At the ωB97M-V//ωB97X-D3(BJ) level, the gas-phase ion-pair formation e⁻ + VOCl2 → VCl2⁺ + O⁻ + e⁻ (remark: not checked against measurements; unsure, as CCSD(T) disagrees) shows a thermochemical threshold energy at 0 K of 13.14 eV.

At the rev-vdW-DF2 level, the reaction CO2* → CO* + O* on Mo(110) precovered with 7.1 CO per nm² (1.12 nm² cell) (remark: this method missed its lab check on clean surfaces' barriers; no saddle, as the path falls straight to the products) shows an energy of the proposed path's top above the adsorbed reactant of 0.14 eV and an energy of the proposed path's top above the separately adsorbed products of 1.59 eV.